{"formula": "ordered Au₃Sn₀.₅Ge₀.₅", "sg": "Pmm2", "xc": "PET-OMAD-S (machine-learned potential)", "V/N [Å3/atom]": 17.8}